Q: What does HSE06, on the structure from r2SCAN, of the electrons alone, at long wavelengths give for NaB2AsO6 (P-31c)?
A: The HSE06-calculated refractive-index anisotropy Δn is 0.204 and the HSE06 refractive index is 1.691.

Q: What does HSE06, on the structure from r2SCAN, of the electrons alone, at long wavelengths give for LiVO3 (R3c)?
A: The HSE06-calculated refractive-index anisotropy Δn is 0.290 and the HSE06 refractive index is 2.240.

Q: What does HSE06, on the structure from r2SCAN, of the electrons alone, at long wavelengths give for ScOCl (Pmmn)?
A: The HSE06-calculated refractive-index anisotropy Δn is 0.174 and the HSE06 refractive index is 1.776.

Task: estimate the HSE06, on the structure from r2SCAN, of the electrons alone, at long wavelengths result for HfO(ClO2)2 (C2/m).
Answer: HSE06-calculated refractive-index anisotropy Δn 0.156 and HSE06 refractive index 1.533